{"compound": "Ge2Si7C", "space_group": "No. 160", "method": "hybrid DFT (HSE06)", "E_f [eV/atom]": 0.2}
{"compound": "Y6C2NO3", "space_group": "No. 12", "method": "SevenNet-0 (machine-learned potential)", "cell volume per atom [Å³ per atom]": 15}
{"compound": "ordered Sr0.5Ca0.5RhGe", "space_group": "No. 99", "method": "DFT-PBEsol", "wavenumber of the lowest-lying optical phonon at the Brillouin zone centre (negative if imaginary) [cm-1]": 111.5, "phonon-limited basal-plane resistivity at 300 K [μΩ cm]": 39.16, "e-ph resistivity at 300 K (I ∥ c) [μΩ cm]": 31.49, "electron-phonon interaction constant lambda": 0.435, "electronic mean free path ℓ at 300 K [nm]": 5.200}
{"compound": "Sc3SiO", "space_group": "No. 221", "method": "DFT-PBEsol", "cell volume per atom [Å³ per atom]": 16}
{"compound": "ordered Cd0.25Zn0.75Se0.75Te0.25", "space_group": "No. 25", "system": "uniaxial strain ε = +1.2% along [010]", "method": "revTPSS", "computed direct band gap [eV]": 0.955}
{"compound": "Ba2Mg3Ge", "space_group": "No. 166", "method": "hybrid DFT (HSE06)", "remark": "without LO-TO splitting", "maximum zone-center phonon frequency (no LO-TO splitting) [cm-1]": 268}
{"compound": "ordered Mg0.5Cd0.25Zn0.25S", "space_group": "No. 38", "method": "DFT-PBEsol", "transverse acoustic velocity v_T in polycrystalline form [km s⁻¹]": 2.486, "Debye temperature derived from elastic moduli [K]": 296.1}
{"compound": "AcScWO6", "space_group": "No. 149", "method": "DFT (r2SCAN)", "remark": "without LO-TO splitting", "maximum zone-center phonon frequency (no LO-TO splitting) [cm-1]": 799}